HSE predicts that Sn8Ge2S9Se (P1) (remark: doubtful: the k-points may have missed a band edge, or a crossing of bands) has a theoretical gap between the highest occupied and lowest unoccupied levels of 0.188 eV. r²SCAN predicts that Ta₄Se₃S₅ (Cm) has a DOS near E_F (about ±0.4 eV) of 0.438 states/eV per atom. r²SCAN predicts that K substituting for La (3-fold site) in La7Pt2Te2 (Imm2) (1 in 21) has a length of lattice vector a of 4.163 Å, a unit cell dimension b of 16.75 Å, a lattice parameter c of 10.22 Å, a ⟨d⟩ from the doped site to its 3 NNs of 3.444 Å and a change in average atomic volume of 0.830 %. HSE06+D3(BJ) gives a 2D sheet of RhTeBr (P3m1) (1 layer thick) (remark: doubtful) an EA of 3.71 eV. r²SCAN predicts that a substitutional Mn impurity at the Ir site (8-fold site) in intermetallic Hf₄Ir₃Cu (I4/mmm) (1 in every 12 substituted) has a DOS near E_F (about ±0.4 eV) of 0.520 states/eV per atom. MS-PBEl gives a substitutional Cl impurity at the Te site (3-fold site) in Chevrel-phase Mo₃Te₄ (1 in every 16 substituted) a theoretical largest gap near E_F of 0.833 eV and a theoretical gap between the highest occupied and lowest unoccupied levels of 0.000 eV. Experiment gives undoped Mo3Te4 (hR15, R-3) a band gap of 0 eV (a metal, no gap). HSE gives intermetallic PdNi₂(101̄0) (P3̄m1) (6.7 Å thick film) (remark: doubtful: it includes the strain energy of another functional's geometry) a surface energy σ of 1.50 J/m2. r²SCAN-L gives a substitutional Bi impurity at the Sn site in Ag₄Sn₂Se₅ (silver tin selenide) (C2/m) (1 in every 6 substituted) a DOS near E_F (about ±0.4 eV) of 0.439 states/eV per atom.